Simulation summary

At the RPBE level, β-Ga2O3 (remark: doubtful: it includes the strain energy of another functional's geometry) shows an energy of formation of -1.6 eV/atom. As measured, it has a formation enthalpy of -1083.3 kJ/mol (298 K).
At the SevenNet-l3i5 (machine-learned potential) level, a sheet of BaSrBi4O8 shows an energy of formation of -1.7 eV/atom.